Task: estimate the PBEsol+DMFT result for Ba3LaFe2O9 (P-3m1, no. 164).
Answer: highest long-lived on-site d-electron moment in the paramagnetic (PM) phase 3.410 μ_B and largest instantaneous d-shell magnetic moment 3.615 μ_B

Q: What does PBEsol+DMFT give for the point defect Pd(Pt) in FeCo2PtNi4 (P4/mmm, no. 123) (sublattice concentration 1/4)?
A: The highest long-lived on-site d-electron moment in the paramagnetic (PM) phase is 2.519 μ_B and the largest instantaneous d-shell magnetic moment is 2.756 μ_B.

Task: estimate the PBEsol+DMFT result for Cu4MnSi2S7 (P1, no. 1).
Answer: highest long-lived on-site d-electron moment in the paramagnetic (PM) phase 4.756 μ_B and largest instantaneous d-shell magnetic moment 4.783 μ_B

Q: What does PBEsol+DMFT give for a (100) film of PtZn3 (t ≈ 8 Å, outermost Pt atoms replaced with Co)?
A: The highest long-lived on-site d-electron moment in the paramagnetic (PM) phase is 0.775 μ_B, the largest instantaneous d-shell magnetic moment is 1.392 μ_B and the quasiparticle mass enhancement is 2.041.